one-shot HSE06 on r2SCAN+rVV10 orbitals and geometries run on Pca2_1 Hf₀.₅Zr₀.₅O₂ (111) slab in vacuum (2 cation layers), polarization along the c axis, alternating Hf/Zr layers, per 45 Å² surface cell: 4 adsorbed H₂O per side, 1 H⁺ moved from the positive to the negative side (remark: not checked against measurements; the lowest empty level may be a vacuum state; some molecules are loosely bound and turn easily; sensitive to the arrangement of H; the k-mesh can miss a band edge) finished: electron affinity of the positive polar surface = 1.51 eV, depth of the conduction band minimum below the vacuum level of the negative polar face = 0.48 eV, calculated energy band gap (counting any surface states) = 5.5 eV
r2SCAN+rVV10 run on Pca2_1 HfO₂ (100) slab in vacuum (6 cation layers), P ∥ c, 1 × (O → 2 F) per face, 25 Å² cell (remark: not checked against measurements; the k-mesh can miss a band edge) finished: bulk-referenced electron affinity (average of the two surfaces) = 3.31 eV
r2SCAN+rVV10 run on Pca2_1 ZrO₂ (101) slab in vacuum (4 cation layers), c as polar axis, positive polar surface functionalized with OH⁻ and negative one with H⁺, areal density 1 per 37 Å² each (remark: not checked against measurements; sensitive to the arrangement of H; the k-mesh can miss a band edge) finished: χ (bulk CBM, P⁺ surface) = 1.97 eV, electron affinity E_vac − EC (bulk EC, surface with negative bound polarization charge) = 2.17 eV